DFT results

chloranil (C₆Cl₄O₂) | rVV10 (remark: doubtful) | electron effective mass m*: 3.51 m_0
ordered Zr₀.₂₅Ti₀.₇₅O₂ [Pm, no. 6], -1.2% uniaxial strain along [010] | r²SCAN (remark: doubtful) | electron effective mass m*: 4.64 m_0
AuLiBr₂ [R3̄m, no. 166] | mBEEF | electron effective mass m*: 0.47 m_0
CsIO3 [R3m] | PBEsol (remark: doubtful: two programs disagree under PBEsol) | electron effective mass m*: 0.52 m_0
CdAg₂SiSTe₃ [Cm, no. 8] | r2SCAN+D4 | electron effective mass m*: 0.12 m_0
ordered PbSr₀.₅Ca₀.₅Se₂ [P2/m, no. 10] | GLLB-SC | electron effective mass m*: 0.26 m_0
Zn₂SiO₄ [I4/mmm, no. 139] | r²SCAN | electron effective mass m*: 0.34 m_0
C₂Cl₂FNS [P2₁2₁2₁, no. 19], +1.2% biaxial strain in the (001) plane | LDA (remark: doubtful: the differences between the cells may be largely numerical noise or rounding) | electron effective mass m*: 3.14 m_0
ordered NaTa₀.₅Nb₀.₅O₃ [Imm2, no. 44] | mBEEF | electron effective mass m*: 0.49 m_0
In₂GeS₅ [P1, no. 1] | HSE06 | electron effective mass m*: 0.31 m_0
BiAuCs₂ [Cmcm, no. 63], +3% biaxial strain in the (100) plane | PBEsol | electron effective mass m*: 0.21 m_0
Ca6HfS8 [Fm-3m], +1.5% uniaxial strain along [111] | HSE06 | electron effective mass m*: 0.55 m_0
FeCuBr₂I₂ [P1, no. 1] | HSE06 (remark: doubtful) | electron effective mass m*: 7.08 m_0
Hf₆N₆TeS₂ [P3̄1m, no. 162] | HSE06 | electron effective mass m*: 0.41 m_0
C₁₆H₆S₆ [C2/c, no. 15] | optB88-vdW | electron effective mass m*: 3.11 m_0
Li2Ti7Nb6O30 [P3], -4.5% uniaxial strain along [1-100] | LAK | electron effective mass m*: 3.23 m_0
CdSr₂H₆ [P3̄m1, no. 164] | PBEsol | electron effective mass m*: 0.34 m_0
HgAg₂SiSe₄ [Pmn2₁, no. 31] | r²SCAN | electron effective mass m*: 0.09 m_0
HgCdMgS₃ [C222, no. 21] | PBEsol | electron effective mass m*: 0.14 m_0
CuAgB2S4 [I-4] | HSE06 | electron effective mass m*: 0.44 m_0
ordered KGeBr₂I₀.₅Cl₀.₅ [Pm, no. 6] | HSE06 (remark: doubtful) | electron effective mass m*: 0.35 m_0
AuS2Cl [C2221], +0.5% uniaxial strain along [100] | r2SCAN+D3(BJ) (remark: doubtful) | electron effective mass m*: 0.83 m_0
ordered Ge₀.₄Si₀.₆ [Imma, no. 74], -2% biaxial strain in the (010) plane | r²SCAN (remark: doubtful: the gap is so narrow that the bands may be inverted) | electron effective mass m*: 0.22 m_0
Ge4S3Te [C2/m] | r²SCAN (remark: doubtful: the gap is so narrow that the bands may be inverted) | electron effective mass m*: 0.16 m_0
o-HfO₂ [Pca2₁, no. 29], -2.25% uniaxial strain along [001], other dimensions held | HLE16 | electron effective mass m*: 1.56 m_0
CaTe₂O₅ [C2/c, no. 15] | r²SCAN | electron effective mass m*: 0.93 m_0
Zn₂KI₅ [C2, no. 5] | AM05 | electron effective mass m*: 0.40 m_0
ordered Mg₀.₁₂₅Cd₀.₇₅Zn₀.₁₂₅S [P4̄2m, no. 111] | PBEsol | electron effective mass m*: 0.15 m_0
GeHfO₃ [Pm3̄m, no. 221], at 12 GPa | LDA | electron effective mass m*: 0.27 m_0
C₁₃H₁₀P₄O₅ [C2, no. 5] | r2SCAN+D4 (remark: doubtful: the cell isn't fully relaxed) | electron effective mass m*: 2.81 m_0
BaAg2SiS3Se [Cmm2] | TASK | electron effective mass m*: 0.28 m_0
Zn₃Hg₂MgTe₆ [Pmm2, no. 25], at 2 GPa | PBEsol | electron effective mass m*: 0.06 m_0